Simulation summary

Crystal, Space group, System, Method, Remark, E_strained − E_unstrained [meV/atom], Average in-plane stress (tensile positive) [GPa]
C4H5NO4S, P-1, "+4.5% biaxial strain in the (001) plane, other dimensions held", r2SCAN+D3(BJ), -, 2.920, 0.858
YSc₄Ir₅, P4/mmm, biaxially strained by +0.8% in the (001) plane, r²SCAN, "doubtful: the k-mesh, or the interpolation on it, may be too coarse", 2.133, 2.515